DFT results

Rh2Co, (0001) film, about 13 Å thick ({111} on the underlying cubic axes), with Ag for the outermost Rh; MS-PBEl; work function φ 4.75 eV
orthorhombic Ge1 Si2 Ti2 V1 (Cmmm); PBEsol; E_form -0.50 eV/atom
La2CuSi (R3m); PBEsol; E_form -0.41 eV/atom
tetragonal Ga3 La1 Ni1 (I4mm), Y-on-La substitution (YLa), 1 of 5 replaced; PBEsol; ΔE_sub 0.15 eV
hexagonal As1 C2 Sb1 Ta4 (P-6m2); PBEsol; electronic density of states near the Fermi level (within about 0.2 eV) 0.398 states/eV per atom; GH 110.9 GPa; VRH Young's modulus 284.1 GPa; C11 338.3 GPa; C12 113.6 GPa; C13 174.4 GPa
tetragonal Al3 N1 P2 (P-4m2), neutral P-on-Al antisite defect (PAl) (site 2 of 3), pure-element reservoirs, 48-atom supercell; r2SCAN; defect formation energy 2.99 eV
cubic H6 Pd1 Rb2 (Fm-3m), neutral H vacancy (VH), supercell size: 36 atoms; HSE06; computed largest Eg near the Fermi energy 1.857 eV; computed energy separation between the highest filled and lowest empty states 1.843 eV; net magnetic moment of the simulation cell (spin only) 1 μ_B; largest atomic spin magnetic moment 0.207 μ_B
Sc3AlTe6 (R-3); SevenNet-l3i5 (machine-learned potential); volume per atom 29.2 Å³ per atom